Fm-3m Al(111) on C2/m Lu2Si2O7(010), fit 3; r2SCAN+rVV10; shortest film–substrate distance: 1.85 Å; interfacial dipole energy: 2.56 eV